Simulation summary

Formula	Space group	Theory	Remark	Energy to separate out SiO2 as a solid phase [eV per formula unit of SiO₂]
O4Ra2Si	P213, no. 198	r²SCAN	the crystal is unstable	0.85
Na2O4RaSi	I-42m, no. 121	r²SCAN	the crystal is unstable	2.33